Calculated properties

PET-OMAD-S+D3(BJ) (machine-learned potential) gives Ga1 In4 N6 Y1 (P-3m1) a cell volume per atom of 12.1 Å3/atom.
PBEsol gives a (100) slab of ordered Sn0.5Ge0.5O2 (Cmmm) (d_slab = 9.7 Å) an E_vac − E_VBM of 7.77 eV.
r²SCAN gives a neutral Se vacancy in Pt2HgSe3 (P-3m1) (36-atom cell, from the pure elements) (remark: doubtful: it includes the strain energy of another functional's geometry) an E_form of 2.49 eV.
PBE predicts that a (010) slab of wolframite-type InVO4 (P2/c) (d_slab = 11.5 Å) has an E_vac − E_VBM of 6.92 eV.
PBE predicts that a (001) slab of Mg1 O3 Si1 (C2/m) (d_slab = 11.1 Å) has an E_vac − E_VBM of 6.07 eV.
PBE predicts that Be1 Fe1 Ni2 (P4/mmm) has a cell volume per atom of 10.1 Å3/atom.
PBEsol gives an As_Si center (site 1 of 5) in Co2 Ge1 Ni2 Si7 (Fmm2) (1 in every 14 substituted) a density of states within about 0.4 eV of the Fermi energy of 0.234 states/eV per atom.
PBE predicts that a (0001) slab of dhcp Al (d_slab = 16.2 Å) has an electron work function of 3.86 eV. Measurements on Al (Fm-3m) find a work function of 4.26 eV.